Computed values

compound, case, method, remark, energy of substitutional C relative to the lowest-energy C configuration there [eV], energy of C in the interstitial position above its ground-state configuration there [eV]
interphase-boundary diffusion of C along coincidence-matched Ru(0001)/N-terminated TiN(111), "16:13 lattice match, 13.9° rotation, strains of 0.3% and 0.3% in TiN", PBEsol, the same calculation in r2SCAN missed its lab check; an idealized interface, 0.41, 0.00
C diffusion along the Σ19 (331)[1-10] symmetric tilt grain boundary in fcc Cu, -, r²SCAN, this method missed its lab check, 1.18, 0.00